Calculations on orthorhombic BaHfO6SrTi (space group Pmmm, no. 47) (+1.5% strain along [001], no Poisson relaxation) with GGA-PBE (remark: doubtful) yield a hole mass (harmonic mean over directions) of 1.303 m_e.